Within MACE-MPA-0 (machine-learned potential), Nb₄InAlC₂ in P-6m2 is found to have a shear modulus (VRH average) of 84.29 GPa, an E_VRH of 214.2 GPa, a C11 of 266.4 GPa, a C12 of 103.5 GPa, a C13 of 98.56 GPa and a C33 of 266.3 GPa.
Within PBEsol+SOC, HfTiLi₂ in P4mm (remark: doubtful: it includes the strain energy of another functional's geometry) is found to have a formation enthalpy of 0.13 eV atom⁻¹.
Li₂BeSi in F-43m was studied in DFT (r2SCAN) (remark: doubtful: two programs disagree under PBEsol), where its Tr(κL)/3 at room temperature equals 8.940 W/m-K and its average κL at room temperature (isotopically pure) equals 9.234 W/m-K.
Within DFT-PBEsol, CaPd₂Ga₃ in P6/mmm is found to have an average volume per atom of 17.4 A^3/atom.
Na2HgGeSSe3 in Cm was studied in DFT (r2SCAN), where its formation enthalpy equals -0.72 eV atom⁻¹.
Ba2Ca2SiGeO8 in Pm was studied in DFT-PBEsol, where its formation enthalpy equals -2.81 eV atom⁻¹.
Within DFT (r2SCAN), CdY₂Ag in P4/mmm (+2.4% biaxial strain in the (001) plane) (remark: doubtful) is found to have an energy relative to the unstrained structure of 8.116 meV per atom.
Within optB86b-vdW+U, AgErS2 in R-3m is found to have a magnetization M of 0.75 μ_B/atom.